| Compound | Space group | Case | Functional | Remark | D(E) averaged from about 0.4 eV below to about 0.4 eV above EF [states/eV per atom] |
|---|---|---|---|---|---|
| Hf2MnIr intermetallic | Fm-3m, cubic | - | r2SCAN+rVV10 | doubtful | 0.208 |
| La2Rh3Al | R-3m | - | HSE | - | 0.310 |
| Sr3Pd4Sn7 intermetallic | P-1, triclinic | silver incorporated on the palladium sublattice (5-fold site), 1 of 8 replaced | WC | - | 0.452 |
| WGeSi | Fmm2 | Ga substituting for Si (site 2 of 3), 1 in 12 | GGA-PBEsol | doubtful: it relaxed to a cell whose proportions differ from the given one's by over 8% | 0.227 |